Simulation summary

DFT-r2SCAN run on Ta2BeSiO8 in I-4m2, no. 119, temperature: 300 finished: lattice thermal conductivity along the most conductive direction at 300 K (BTE, r2SCAN) = 14.38 W m-1 K-1, lattice contribution to the thermal conductivity at 300 K (directional average, single isotope per element, r2SCAN + BTE) = 13.85 W m-1 K-1, proportion of heat-carrying phonon scattering due to four-phonon interactions in an r2SCAN BTE calculation at 300 K = 4.2 %, Λ at κ_cum/κL = 0.5 (r2SCAN phonon BTE, 300 K) = 57.8 nm, κph,a (300 K, r2SCAN BTE) = 14.38 W m-1 K-1, r2SCAN lattice thermal conductivity κL in the b direction at 300 K from the phonon Boltzmann equation = 14.38 W m-1 K-1
DFT-r2SCAN run on Sn4CuNi4Ti3Sc2Sb in Imm2, no. 44, temperature: 300 finished: lattice thermal conductivity along the most conductive direction at 300 K (BTE, r2SCAN) = 10.15 W m-1 K-1, lattice contribution to the thermal conductivity at 300 K (directional average, single isotope per element, r2SCAN + BTE) = 9.32 W m-1 K-1, proportion of heat-carrying phonon scattering due to four-phonon interactions in an r2SCAN BTE calculation at 300 K = 2.6 %, Λ at κ_cum/κL = 0.5 (r2SCAN phonon BTE, 300 K) = 70.8 nm, κph,a (300 K, r2SCAN BTE) = 10.15 W m-1 K-1, r2SCAN lattice thermal conductivity κL in the b direction at 300 K from the phonon Boltzmann equation = 7.63 W m-1 K-1
DFT-r2SCAN run on Be2GeSiN4 in Pmn21, temperature: 300 finished: lattice thermal conductivity along the most conductive direction at 300 K (BTE, r2SCAN) = 91.41 W m-1 K-1, lattice contribution to the thermal conductivity at 300 K (directional average, single isotope per element, r2SCAN + BTE) = 93.80 W m-1 K-1, proportion of heat-carrying phonon scattering due to four-phonon interactions in an r2SCAN BTE calculation at 300 K = 1.2 %, Λ at κ_cum/κL = 0.5 (r2SCAN phonon BTE, 300 K) = 265.6 nm, κph,a (300 K, r2SCAN BTE) = 91.41 W m-1 K-1, r2SCAN lattice thermal conductivity κL in the b direction at 300 K from the phonon Boltzmann equation = 68.15 W m-1 K-1
DFT-r2SCAN run on RhBO3 in R-3c, temperature: 300 finished: lattice thermal conductivity along the most conductive direction at 300 K (BTE, r2SCAN) = 65.65 W m-1 K-1, lattice contribution to the thermal conductivity at 300 K (directional average, single isotope per element, r2SCAN + BTE) = 63.48 W m-1 K-1, proportion of heat-carrying phonon scattering due to four-phonon interactions in an r2SCAN BTE calculation at 300 K = 3.0 %, Λ at κ_cum/κL = 0.5 (r2SCAN phonon BTE, 300 K) = 152.9 nm, κph,a (300 K, r2SCAN BTE) = 65.65 W m-1 K-1, r2SCAN lattice thermal conductivity κL in the b direction at 300 K from the phonon Boltzmann equation = 65.65 W m-1 K-1
DFT-r2SCAN run on CuAu-ordered Ga0.5Al0.5N, temperature: 300 finished: lattice thermal conductivity along the most conductive direction at 300 K (BTE, r2SCAN) = 158.53 W m-1 K-1, lattice contribution to the thermal conductivity at 300 K (directional average, single isotope per element, r2SCAN + BTE) = 154.82 W m-1 K-1, proportion of heat-carrying phonon scattering due to four-phonon interactions in an r2SCAN BTE calculation at 300 K = 2.1 %, Λ at κ_cum/κL = 0.5 (r2SCAN phonon BTE, 300 K) = 325.9 nm, κph,a (300 K, r2SCAN BTE) = 158.53 W m-1 K-1, r2SCAN lattice thermal conductivity κL in the b direction at 300 K from the phonon Boltzmann equation = 158.53 W m-1 K-1
r2SCAN+rVV10 run on half-Heusler IrNbGe in F-43m, no. 216, temperature: 300, grain: 20 finished: lattice thermal conductivity along the most conductive direction at 300 K (BTE, r2SCAN) = 33.23 W m-1 K-1, lattice contribution to the thermal conductivity at 300 K (directional average, single isotope per element, r2SCAN + BTE) = 35.12 W m-1 K-1, proportion of heat-carrying phonon scattering due to four-phonon interactions in an r2SCAN BTE calculation at 300 K = 3.5 %, Λ at κ_cum/κL = 0.5 (r2SCAN phonon BTE, 300 K) = 70.1 nm, κph,a (300 K, r2SCAN BTE) = 33.23 W m-1 K-1, r2SCAN lattice thermal conductivity κL in the b direction at 300 K from the phonon Boltzmann equation = 33.23 W m-1 K-1
DFT-r2SCAN run on Al4Rh2O9 in C2/m finished: lattice thermal conductivity along the most conductive direction at 300 K (BTE, r2SCAN) = 40.63 W m-1 K-1
DFT-r2SCAN run on Rh3CrO6 in R3, no. 146, temperature: 300 (remark: without scattering by spins) finished: lattice thermal conductivity along the most conductive direction at 300 K (BTE, r2SCAN) = 58.21 W m-1 K-1, lattice contribution to the thermal conductivity at 300 K (directional average, single isotope per element, r2SCAN + BTE) = 55.87 W m-1 K-1, κph,a (300 K, r2SCAN BTE) = 54.49 W m-1 K-1, r2SCAN lattice thermal conductivity κL in the b direction at 300 K from the phonon Boltzmann equation = 54.49 W m-1 K-1, r2SCAN BTE lattice thermal conductivity along c at 300 K = 58.21 W m-1 K-1
DFT-r2SCAN run on ZnGeN2 in Pmc21, no. 26, temperature: 300 finished: lattice thermal conductivity along the most conductive direction at 300 K (BTE, r2SCAN) = 84.28 W m-1 K-1, lattice contribution to the thermal conductivity at 300 K (directional average, single isotope per element, r2SCAN + BTE) = 80.47 W m-1 K-1, proportion of heat-carrying phonon scattering due to four-phonon interactions in an r2SCAN BTE calculation at 300 K = 3.9 %, Λ at κ_cum/κL = 0.5 (r2SCAN phonon BTE, 300 K) = 415.1 nm, κph,a (300 K, r2SCAN BTE) = 84.28 W m-1 K-1, r2SCAN lattice thermal conductivity κL in the b direction at 300 K from the phonon Boltzmann equation = 59.67 W m-1 K-1
DFT-r2SCAN run on HfSnO4 in P2/c, temperature: 300 finished: lattice thermal conductivity along the most conductive direction at 300 K (BTE, r2SCAN) = 18.05 W m-1 K-1, lattice contribution to the thermal conductivity at 300 K (directional average, single isotope per element, r2SCAN + BTE) = 15.96 W m-1 K-1, proportion of heat-carrying phonon scattering due to four-phonon interactions in an r2SCAN BTE calculation at 300 K = 2.7 %, Λ at κ_cum/κL = 0.5 (r2SCAN phonon BTE, 300 K) = 75.7 nm, κph,a (300 K, r2SCAN BTE) = 16.87 W m-1 K-1, r2SCAN lattice thermal conductivity κL in the b direction at 300 K from the phonon Boltzmann equation = 12.54 W m-1 K-1
DFT-r2SCAN run on MgAs2O6 in P-31m, no. 162, temperature: 300 finished: lattice thermal conductivity along the most conductive direction at 300 K (BTE, r2SCAN) = 24.81 W m-1 K-1, lattice contribution to the thermal conductivity at 300 K (directional average, single isotope per element, r2SCAN + BTE) = 19.83 W m-1 K-1, proportion of heat-carrying phonon scattering due to four-phonon interactions in an r2SCAN BTE calculation at 300 K = 4.0 %, Λ at κ_cum/κL = 0.5 (r2SCAN phonon BTE, 300 K) = 45.1 nm, κph,a (300 K, r2SCAN BTE) = 24.81 W m-1 K-1, r2SCAN lattice thermal conductivity κL in the b direction at 300 K from the phonon Boltzmann equation = 24.81 W m-1 K-1
r2SCAN+rVV10 run on CdCs2GeTe4 in Fddd, no. 70, temperature: 300 finished: lattice thermal conductivity along the most conductive direction at 300 K (BTE, r2SCAN) = 0.53 W m-1 K-1, lattice contribution to the thermal conductivity at 300 K (directional average, single isotope per element, r2SCAN + BTE) = 0.37 W m-1 K-1, proportion of heat-carrying phonon scattering due to four-phonon interactions in an r2SCAN BTE calculation at 300 K = 18.5 %, Λ at κ_cum/κL = 0.5 (r2SCAN phonon BTE, 300 K) = 6.0 nm, κph,a (300 K, r2SCAN BTE) = 0.53 W m-1 K-1, r2SCAN lattice thermal conductivity κL in the b direction at 300 K from the phonon Boltzmann equation = 0.28 W m-1 K-1